Simulation summary

compound  symmetry  case  functional  result
Mg2Sc3Cu  P4/mmm  (110) surface, 9.2 Å film  r2SCAN  work function φ 3.47 eV
Ga7P2As3Sb2  P1  -  r2SCAN-L  calculated largest energy gap near the Fermi level 0.396 eV; calculated E_LUMO − E_HOMO 0.396 eV
TiCu2Al  Fm-3m  Hf substituting for Cu, 1 in 16  TM  DOS near E_F (about ±0.4 eV) 0.546 states/eV per atom
Sn2Rh2Sr(100) slab  P4/nmm  9.0 Å film  r2SCAN  work function φ 3.82 eV